optB88-vdW//r2SCAN+rVV10 gives the reaction O-H* + Hf(OiPr)4 → O-Hf(OiPr)3* + iPrOH (Hf(OiPr)4 = tetraisopropoxohafnium) on amorphous HfO2 surface bearing 6.7 OH groups per nm² (slab cell with a surface area of 2.39 nm²) (remark: not checked against measurements; one patch of a glass that a learned potential made) a final-state energy with products adsorbed, relative to reactants at infinite separation of -2.73 eV, a reaction energy from the separated reactants to the separated products of -1.84 eV, a ΔE_r for non-interacting reactants going to non-interacting products, with the surface annealed of -1.95 eV and a product desorption energy of 0.89 eV.